{"formula": "Cd₂Hg₄Se₅S", "sg": "Cm", "xc": "r²SCAN", "mean distance from S to its 4 nearest neighbours [Å]": 2.566, "mean distance from Se to its 4 nearest neighbours [Å]": 2.670}
{"formula": "Cu₂HgSnSeSTe₂", "sg": "P1", "xc": "r²SCAN", "mean distance from S to its 4 nearest neighbours [Å]": 2.421}
{"formula": "MgCdZn₂TeS₃", "sg": "Cm", "xc": "r²SCAN", "mean distance from S to its 4 nearest neighbours [Å]": 2.446, "mean distance from Te to its 4 nearest neighbours [Å]": 2.674}
{"formula": "ordered MgTe₀.₅S₀.₅", "sg": "Pm", "xc": "r²SCAN", "mean distance from S to its 4 nearest neighbours [Å]": 2.486, "mean distance from Te to its 4 nearest neighbours [Å]": 2.773}
{"formula": "Mg₂BeHgZn₂Te₄S₂", "sg": "P1", "xc": "r²SCAN", "mean distance from S to its 4 nearest neighbours [Å]": 2.432}
{"formula": "LiHg2TlSe2S2", "sg": "C2", "xc": "r²SCAN", "mean distance from S to its 4 nearest neighbours [Å]": 2.534, "mean distance from Se to its 4 nearest neighbours [Å]": 2.643}
{"formula": "Ag₄Sn₂Se₃STe₂", "sg": "P1", "xc": "r²SCAN", "mean distance from S to its 4 nearest neighbours [Å]": 2.499}
{"formula": "Cu₂SO", "sg": "Fmmm", "xc": "r²SCAN", "mean distance from S to its 4 nearest neighbours [Å]": 2.190}